Computed values

## SrSnTeO6 in P312
Boltzmann equation in r2SCAN results
fraction of the phonon thermal conductivity carried by interband tunneling at 300 K (r2SCAN BTE): 1.59 %
anisotropy factor κ<sub>lat</sub>(max)/κ<sub>lat</sub>(min) at T = 300 K from the BTE with the r2SCAN meta-GGA: 2.28
worst-direction phonon thermal conductivity k<sub>ph</sub> at 300 K (Boltzmann transport, r2SCAN): 4.36 W/(m K)
mean ratio of phonon line width to phonon frequency at 300 K (DFT-BTE, r2SCAN): 1.05 %
r2SCAN direction-averaged lattice thermal conductivity κ<sub>L</sub> at 300 K: 8.1 W/(m K)

## Mg3H4O in R-3m
Boltzmann equation in r2SCAN+rVV10 results
fraction of the phonon thermal conductivity carried by interband tunneling at 300 K (r2SCAN BTE): 2.00 %
average frequency-normalised phonon broadening at 300 K from r2SCAN including dispersion interactions: 1.4 %
average lattice thermal conductivity at 300 K from the Boltzmann transport equation with r2SCAN: 17.16 W/(m K)

## rhombohedral Zr<sub>2</sub>Co<sub>2</sub>SnTe in No. 160
Boltzmann equation in r2SCAN+rVV10 results
fraction of the phonon thermal conductivity carried by interband tunneling at 300 K (r2SCAN BTE): 1.03 %
anisotropy factor κ<sub>lat</sub>(max)/κ<sub>lat</sub>(min) at T = 300 K from the BTE with the r2SCAN meta-GGA: 1.05
worst-direction phonon thermal conductivity k<sub>ph</sub> at 300 K (Boltzmann transport, r2SCAN): 16.53 W/(m K)
mean ratio of phonon line width to phonon frequency at 300 K (DFT-BTE, r2SCAN): 0.49 %
r²SCAN+rVV10 κ<sub>l</sub>,avg at T = 300 K: 16.8 W/(m K)

## rhombohedral Ga<sub>3</sub>VO<sub>7</sub> in No. 160
Boltzmann equation in r2SCAN results
fraction of the phonon thermal conductivity carried by interband tunneling at 300 K (r2SCAN BTE): 11.28 %
anisotropy factor κ<sub>lat</sub>(max)/κ<sub>lat</sub>(min) at T = 300 K from the BTE with the r2SCAN meta-GGA: 1.08
worst-direction phonon thermal conductivity k<sub>ph</sub> at 300 K (Boltzmann transport, r2SCAN): 3.92 W/(m K)
mode-averaged phonon linewidth normalized by frequency at 300 K with the r2SCAN meta-GGA: 3.9 %
r2SCAN direction-averaged lattice thermal conductivity κ<sub>L</sub> at 300 K: 4.14 W/(m K)

## rhombohedral MgSi<sub>2</sub>P<sub>2</sub>Cl<sub>2</sub> in No. 160
Boltzmann equation in r2SCAN+rVV10 results
fraction of the phonon thermal conductivity carried by interband tunneling at 300 K (r2SCAN BTE): 1.00 %
ratio of the largest to the smallest principal lattice thermal conductivity at 300 K in r2SCAN with van der Waals interactions: 46.0
worst-direction phonon thermal conductivity k<sub>ph</sub> at 300 K (Boltzmann transport, r2SCAN): 1.00 W/(m K)
average frequency-normalised phonon broadening at 300 K from r2SCAN including dispersion interactions: 1.1 %
average lattice thermal conductivity at 300 K from the Boltzmann transport equation with r2SCAN: 30.91 W/(m K)

## triclinic Ag<sub>3</sub>CuSi<sub>2</sub>Te<sub>6</sub> in No. 1
Boltzmann equation in r2SCAN+rVV10 results
fraction of the phonon thermal conductivity carried by interband tunneling at 300 K (r2SCAN BTE): 21.75 %
anisotropy factor κ<sub>lat</sub>(max)/κ<sub>lat</sub>(min) at T = 300 K from the BTE with the r2SCAN meta-GGA: 1.25
worst-direction phonon thermal conductivity k<sub>ph</sub> at 300 K (Boltzmann transport, r2SCAN): 0.48 W/(m K)
mean ratio of phonon line width to phonon frequency at 300 K (DFT-BTE, r2SCAN): 5.71 %
average lattice thermal conductivity at 300 K from the Boltzmann transport equation with r2SCAN: 0.55 W/(m K)

## monoclinic AlSbO<sub>4</sub> in No. 13
Boltzmann equation in r2SCAN results
fraction of the phonon thermal conductivity carried by interband tunneling at 300 K (r2SCAN BTE): 1.17 %
anisotropy factor κ<sub>lat</sub>(max)/κ<sub>lat</sub>(min) at T = 300 K from the BTE with the r2SCAN meta-GGA: 1.36
worst-direction phonon thermal conductivity k<sub>ph</sub> at 300 K (Boltzmann transport, r2SCAN): 20.77 W/(m K)
mean ratio of phonon line width to phonon frequency at 300 K (DFT-BTE, r2SCAN): 0.67 %
average lattice thermal conductivity at 300 K from the Boltzmann transport equation with r2SCAN: 24.40 W/(m K)

## monoclinic VS<sub>3</sub> in No. 11
Boltzmann equation in r2SCAN+rVV10 results
fraction of the phonon thermal conductivity carried by interband tunneling at 300 K (r2SCAN BTE): 1.75 %
mean ratio of phonon line width to phonon frequency at 300 K (DFT-BTE, r2SCAN): 1.95 %

## monoclinic ErBiO<sub>4</sub> in No. 13
Boltzmann equation in r2SCAN results
fraction of the phonon thermal conductivity carried by interband tunneling at 300 K (r2SCAN BTE): 12.54 %
anisotropy factor κ<sub>lat</sub>(max)/κ<sub>lat</sub>(min) at T = 300 K from the BTE with the r2SCAN meta-GGA: 1.42
worst-direction phonon thermal conductivity k<sub>ph</sub> at 300 K (Boltzmann transport, r2SCAN): 2.41 W/(m K)
mean ratio of phonon line width to phonon frequency at 300 K (DFT-BTE, r2SCAN): 3.63 %
r2SCAN direction-averaged lattice thermal conductivity κ<sub>L</sub> at 300 K: 2.9 W/(m K)

## orthorhombic Ag<sub>2</sub>CdSnSe<sub>4</sub> in No. 31
Boltzmann equation in r2SCAN results
fraction of the phonon thermal conductivity carried by interband tunneling at 300 K (r2SCAN BTE): 19.81 %
anisotropy factor κ<sub>lat</sub>(max)/κ<sub>lat</sub>(min) at T = 300 K from the BTE with the r2SCAN meta-GGA: 1.49
worst-direction phonon thermal conductivity k<sub>ph</sub> at 300 K (Boltzmann transport, r2SCAN): 0.46 W/(m K)
mean ratio of phonon line width to phonon frequency at 300 K (DFT-BTE, r2SCAN): 6.04 %
average lattice thermal conductivity at 300 K from the Boltzmann transport equation with r2SCAN: 0.59 W/(m K)

## Al2BiP in I-42d
Boltzmann equation in r2SCAN+rVV10 results
fraction of the phonon thermal conductivity carried by interband tunneling at 300 K (r2SCAN BTE): 0.43 %
anisotropy factor κ<sub>lat</sub>(max)/κ<sub>lat</sub>(min) at T = 300 K from the BTE with the r2SCAN meta-GGA: 1.19
worst-direction phonon thermal conductivity k<sub>ph</sub> at 300 K (Boltzmann transport, r2SCAN): 20.27 W/(m K)
mean ratio of phonon line width to phonon frequency at 300 K (DFT-BTE, r2SCAN): 0.55 %
average lattice thermal conductivity at 300 K from the Boltzmann transport equation with r2SCAN: 22.84 W/(m K)
average lattice thermal conductivity at 300 K for a grain size of 20 nm (r2SCAN+rVV10): 2.39 W/(m K)

## scheelite-type SrMoO<sub>4</sub>
Boltzmann equation in r2SCAN results
fraction of the phonon thermal conductivity carried by interband tunneling at 300 K (r2SCAN BTE): 7.44 %
anisotropy factor κ<sub>lat</sub>(max)/κ<sub>lat</sub>(min) at T = 300 K from the BTE with the r2SCAN meta-GGA: 1.17
worst-direction phonon thermal conductivity k<sub>ph</sub> at 300 K (Boltzmann transport, r2SCAN): 3.32 W/(m K)
mean ratio of phonon line width to phonon frequency at 300 K (DFT-BTE, r2SCAN): 2.12 %
r2SCAN direction-averaged lattice thermal conductivity κ<sub>L</sub> at 300 K: 3.7 W/(m K)
expt.: thermal conductivity = 4 W/(m K) (tetragonal, single crystal, along a, 300 K)

## monoclinic ScSbO<sub>4</sub> in No. 13
Boltzmann equation in r2SCAN results
fraction of the phonon thermal conductivity carried by interband tunneling at 300 K (r2SCAN BTE): 2.08 %
anisotropy factor κ<sub>lat</sub>(max)/κ<sub>lat</sub>(min) at T = 300 K from the BTE with the r2SCAN meta-GGA: 1.25
worst-direction phonon thermal conductivity k<sub>ph</sub> at 300 K (Boltzmann transport, r2SCAN): 14.47 W/(m K)
mean ratio of phonon line width to phonon frequency at 300 K (DFT-BTE, r2SCAN): 1.03 %
average lattice thermal conductivity at 300 K from the Boltzmann transport equation with r2SCAN: 15.90 W/(m K)

## monoclinic Sr<sub>3</sub>SnI<sub>2</sub> in No. 15
Boltzmann equation in r2SCAN+rVV10 results
fraction of the phonon thermal conductivity carried by interband tunneling at 300 K (r2SCAN BTE): 16.72 %
anisotropy factor κ<sub>lat</sub>(max)/κ<sub>lat</sub>(min) at T = 300 K from the BTE with the r2SCAN meta-GGA: 1.51
worst-direction phonon thermal conductivity k<sub>ph</sub> at 300 K (Boltzmann transport, r2SCAN): 0.73 W/(m K)
mean ratio of phonon line width to phonon frequency at 300 K (DFT-BTE, r2SCAN): 3.33 %
average lattice thermal conductivity at 300 K from the Boltzmann transport equation with r2SCAN: 0.93 W/(m K)

## trigonal ZrSn<sub>2</sub>O<sub>6</sub> in No. 162
Boltzmann equation in r2SCAN results
fraction of the phonon thermal conductivity carried by interband tunneling at 300 K (r2SCAN BTE): 1.83 %
anisotropy factor κ<sub>lat</sub>(max)/κ<sub>lat</sub>(min) at T = 300 K from the BTE with the r2SCAN meta-GGA: 1.13
worst-direction phonon thermal conductivity k<sub>ph</sub> at 300 K (Boltzmann transport, r2SCAN): 15.59 W/(m K)
mean ratio of phonon line width to phonon frequency at 300 K (DFT-BTE, r2SCAN): 1.13 %
r2SCAN direction-averaged lattice thermal conductivity κ<sub>L</sub> at 300 K: 17.0 W/(m K)

## tetragonal AgZn<sub>2</sub>AlO<sub>4</sub> in No. 121
Boltzmann equation in r2SCAN results
fraction of the phonon thermal conductivity carried by interband tunneling at 300 K (r2SCAN BTE): 5.21 %
anisotropy factor κ<sub>lat</sub>(max)/κ<sub>lat</sub>(min) at T = 300 K from the BTE with the r2SCAN meta-GGA: 1.24
worst-direction phonon thermal conductivity k<sub>ph</sub> at 300 K (Boltzmann transport, r2SCAN): 3.66 W/(m K)
mean ratio of phonon line width to phonon frequency at 300 K (DFT-BTE, r2SCAN): 2.39 %
r2SCAN direction-averaged lattice thermal conductivity κ<sub>L</sub> at 300 K: 4.3 W/(m K)

## tetragonal MgHgCd<sub>2</sub>Se<sub>4</sub> in No. 121
Boltzmann equation in r2SCAN+rVV10 results
fraction of the phonon thermal conductivity carried by interband tunneling at 300 K (r2SCAN BTE): 7.70 %
anisotropy factor κ<sub>lat</sub>(max)/κ<sub>lat</sub>(min) at T = 300 K from the BTE with the r2SCAN meta-GGA: 1.05
worst-direction phonon thermal conductivity k<sub>ph</sub> at 300 K (Boltzmann transport, r2SCAN): 1.32 W/(m K)
mean ratio of phonon line width to phonon frequency at 300 K (DFT-BTE, r2SCAN): 3.64 %
average lattice thermal conductivity at 300 K from the Boltzmann transport equation with r2SCAN: 1.36 W/(m K)

## orthorhombic MgAl<sub>2</sub>SiAs<sub>4</sub> in No. 26
Boltzmann equation in r2SCAN results
fraction of the phonon thermal conductivity carried by interband tunneling at 300 K (r2SCAN BTE): 0.70 %
anisotropy factor κ<sub>lat</sub>(max)/κ<sub>lat</sub>(min) at T = 300 K from the BTE with the r2SCAN meta-GGA: 1.03
worst-direction phonon thermal conductivity k<sub>ph</sub> at 300 K (Boltzmann transport, r2SCAN): 23.78 W/(m K)
mean ratio of phonon line width to phonon frequency at 300 K (DFT-BTE, r2SCAN): 0.44 %
r2SCAN direction-averaged lattice thermal conductivity κ<sub>L</sub> at 300 K: 24.2 W/(m K)

## BaAu2SnS4 in I222
Boltzmann equation in r2SCAN+rVV10 results
fraction of the phonon thermal conductivity carried by interband tunneling at 300 K (r2SCAN BTE): 6.69 %
anisotropy factor κ<sub>lat</sub>(max)/κ<sub>lat</sub>(min) at T = 300 K from the BTE with the r2SCAN meta-GGA: 2.60
worst-direction phonon thermal conductivity k<sub>ph</sub> at 300 K (Boltzmann transport, r2SCAN): 0.65 W/(m K)
mean ratio of phonon line width to phonon frequency at 300 K (DFT-BTE, r2SCAN): 2.88 %
average lattice thermal conductivity at 300 K from the Boltzmann transport equation with r2SCAN: 1.21 W/(m K)

## rhombohedral AcCdPO in No. 166
Boltzmann equation in r2SCAN results
fraction of the phonon thermal conductivity carried by interband tunneling at 300 K (r2SCAN BTE): 2.43 %
κ<sub>ph</sub> anisotropy (most conductive over least conductive direction) at T = 300 K in r2SCAN: 1.6
r2SCAN phonon thermal conductivity κ<sub>ph</sub> in the direction of poorest heat conduction at 300 K: 3.92 W/(m K)
mode-averaged phonon linewidth normalized by frequency at 300 K with the r2SCAN meta-GGA: 1.7 %
average lattice thermal conductivity at 300 K from the Boltzmann transport equation with r2SCAN: 5.54 W/(m K)

## monoclinic In<sub>3</sub>AsSe<sub>3</sub> in No. 8
Boltzmann equation in r2SCAN+rVV10 results
fraction of the phonon thermal conductivity carried by interband tunneling at 300 K (r2SCAN BTE): 2.99 %
anisotropy factor κ<sub>lat</sub>(max)/κ<sub>lat</sub>(min) at T = 300 K from the BTE with the r2SCAN meta-GGA: 2.35
worst-direction phonon thermal conductivity k<sub>ph</sub> at 300 K (Boltzmann transport, r2SCAN): 1.47 W/(m K)
mean ratio of phonon line width to phonon frequency at 300 K (DFT-BTE, r2SCAN): 1.90 %
average lattice thermal conductivity at 300 K from the Boltzmann transport equation with r2SCAN: 2.32 W/(m K)

## orthorhombic TiNbO<sub>4</sub>(OH) in No. 62
Boltzmann equation in r2SCAN+rVV10 results
fraction of the phonon thermal conductivity carried by interband tunneling at 300 K (r2SCAN BTE): 12.45 %
mean ratio of phonon line width to phonon frequency at 300 K (DFT-BTE, r2SCAN): 3.31 %
r²SCAN+rVV10 κ<sub>l</sub>,avg at T = 300 K: 3.75 W/(m K)

## hexagonal W<sub>2</sub>SeS<sub>3</sub> in No. 194
Boltzmann equation in r2SCAN+D4 results
fraction of the phonon thermal conductivity carried by interband tunneling at 300 K (r2SCAN BTE): 1.00 %
average lattice thermal conductivity at 300 K from the Boltzmann transport equation with r2SCAN: 51.19 W/(m K)
average frequency-normalised phonon broadening at 300 K from r2SCAN including dispersion interactions: 0.2 %
worst-direction phonon thermal conductivity k<sub>ph</sub> at 300 K (Boltzmann transport, r2SCAN): 2.45 W/(m K)
ratio of the largest to the smallest principal lattice thermal conductivity at 300 K in r2SCAN with van der Waals interactions: 30.9

## tetragonal Al<sub>2</sub>BiSb in No. 122
Boltzmann equation in r2SCAN+rVV10 results
fraction of the phonon thermal conductivity carried by interband tunneling at 300 K (r2SCAN BTE): 0.50 %
anisotropy factor κ<sub>lat</sub>(max)/κ<sub>lat</sub>(min) at T = 300 K from the BTE with the r2SCAN meta-GGA: 1.13
worst-direction phonon thermal conductivity k<sub>ph</sub> at 300 K (Boltzmann transport, r2SCAN): 16.86 W/(m K)
mean ratio of phonon line width to phonon frequency at 300 K (DFT-BTE, r2SCAN): 0.27 %
r²SCAN+rVV10 κ<sub>l</sub>,avg at T = 300 K: 18.3 W/(m K)

## trigonal Al<sub>2</sub>SeO<sub>6</sub> in No. 162
Boltzmann equation in r2SCAN results
fraction of the phonon thermal conductivity carried by interband tunneling at 300 K (r2SCAN BTE): 1.36 %
anisotropy factor κ<sub>lat</sub>(max)/κ<sub>lat</sub>(min) at T = 300 K from the BTE with the r2SCAN meta-GGA: 1.38
worst-direction phonon thermal conductivity k<sub>ph</sub> at 300 K (Boltzmann transport, r2SCAN): 31.25 W/(m K)
mean ratio of phonon line width to phonon frequency at 300 K (DFT-BTE, r2SCAN): 0.62 %
average lattice thermal conductivity at 300 K from the Boltzmann transport equation with r2SCAN: 35.18 W/(m K)
direction-averaged κ<sub>L</sub> (r2SCAN, 300 K, 20 nm grains): 12.8 W/(m K)

## monoclinic Lu<sub>2</sub>O<sub>2</sub>(O<sub>2</sub>) in No. 12
Boltzmann equation in r2SCAN results
fraction of the phonon thermal conductivity carried by interband tunneling at 300 K (r2SCAN BTE): 0.75 %
anisotropy factor κ<sub>lat</sub>(max)/κ<sub>lat</sub>(min) at T = 300 K from the BTE with the r2SCAN meta-GGA: 1.25
worst-direction phonon thermal conductivity k<sub>ph</sub> at 300 K (Boltzmann transport, r2SCAN): 18.12 W/(m K)
mean ratio of phonon line width to phonon frequency at 300 K (DFT-BTE, r2SCAN): 1.12 %
r2SCAN direction-averaged lattice thermal conductivity κ<sub>L</sub> at 300 K: 20.8 W/(m K)

## W3MoS8 in P-6m2
Boltzmann equation in r2SCAN+rVV10 results
fraction of the phonon thermal conductivity carried by interband tunneling at 300 K (r2SCAN BTE): 0.00 %
anisotropy factor κ<sub>lat</sub>(max)/κ<sub>lat</sub>(min) at T = 300 K from the BTE with the r2SCAN meta-GGA: 104.97
worst-direction phonon thermal conductivity k<sub>ph</sub> at 300 K (Boltzmann transport, r2SCAN): 1.75 W/(m K)
mean ratio of phonon line width to phonon frequency at 300 K (DFT-BTE, r2SCAN): 0.10 %
r²SCAN+rVV10 κ<sub>l</sub>,avg at T = 300 K: 123.0 W/(m K)

## BeSiN2 in Pmc21
Boltzmann equation in r2SCAN results
fraction of the phonon thermal conductivity carried by interband tunneling at 300 K (r2SCAN BTE): 0.05 %
anisotropy factor κ<sub>lat</sub>(max)/κ<sub>lat</sub>(min) at T = 300 K from the BTE with the r2SCAN meta-GGA: 1.93
worst-direction phonon thermal conductivity k<sub>ph</sub> at 300 K (Boltzmann transport, r2SCAN): 142.18 W/(m K)
mean ratio of phonon line width to phonon frequency at 300 K (DFT-BTE, r2SCAN): 0.15 %
average lattice thermal conductivity at 300 K from the Boltzmann transport equation with r2SCAN: 195.57 W/(m K)
direction-averaged κ<sub>L</sub> (r2SCAN, 300 K, 20 nm grains): 29.7 W/(m K)

## monoclinic As<sub>2</sub>SeS<sub>2</sub> in No. 14
Boltzmann equation in r2SCAN+rVV10 results
fraction of the phonon thermal conductivity carried by interband tunneling at 300 K (r2SCAN BTE): 7.54 %
anisotropy factor κ<sub>lat</sub>(max)/κ<sub>lat</sub>(min) at T = 300 K from the BTE with the r2SCAN meta-GGA: 3.23
worst-direction phonon thermal conductivity k<sub>ph</sub> at 300 K (Boltzmann transport, r2SCAN): 0.72 W/(m K)
mean ratio of phonon line width to phonon frequency at 300 K (DFT-BTE, r2SCAN): 1.71 %
average lattice thermal conductivity at 300 K from the Boltzmann transport equation with r2SCAN: 1.45 W/(m K)

## SrPtTeO6 in P312
Boltzmann equation in r2SCAN results
fraction of the phonon thermal conductivity carried by interband tunneling at 300 K (r2SCAN BTE): 1.19 %
anisotropy factor κ<sub>lat</sub>(max)/κ<sub>lat</sub>(min) at T = 300 K from the BTE with the r2SCAN meta-GGA: 2.88
worst-direction phonon thermal conductivity k<sub>ph</sub> at 300 K (Boltzmann transport, r2SCAN): 4.39 W/(m K)
mean ratio of phonon line width to phonon frequency at 300 K (DFT-BTE, r2SCAN): 0.77 %
r2SCAN direction-averaged lattice thermal conductivity κ<sub>L</sub> at 300 K: 9.9 W/(m K)

## monoclinic AgMg<sub>2</sub>InSe<sub>4</sub> in No. 8
Boltzmann equation in r2SCAN+rVV10 results
fraction of the phonon thermal conductivity carried by interband tunneling at 300 K (r2SCAN BTE): 10.49 %
anisotropy factor κ<sub>lat</sub>(max)/κ<sub>lat</sub>(min) at T = 300 K from the BTE with the r2SCAN meta-GGA: 1.83
worst-direction phonon thermal conductivity k<sub>ph</sub> at 300 K (Boltzmann transport, r2SCAN): 0.82 W/(m K)
mean ratio of phonon line width to phonon frequency at 300 K (DFT-BTE, r2SCAN): 4.80 %
average lattice thermal conductivity at 300 K from the Boltzmann transport equation with r2SCAN: 1.12 W/(m K)

## wolframite-type GaTaO<sub>4</sub> in No. 13
Boltzmann equation in r2SCAN results
fraction of the phonon thermal conductivity carried by interband tunneling at 300 K (r2SCAN BTE): 4.84 %
anisotropy factor κ<sub>lat</sub>(max)/κ<sub>lat</sub>(min) at T = 300 K from the BTE with the r2SCAN meta-GGA: 1.72
r2SCAN phonon thermal conductivity κ<sub>ph</sub> in the direction of poorest heat conduction at 300 K: 6.70 W/(m K)
mean ratio of phonon line width to phonon frequency at 300 K (DFT-BTE, r2SCAN): 1.87 %
average lattice thermal conductivity at 300 K from the Boltzmann transport equation with r2SCAN: 9.45 W/(m K)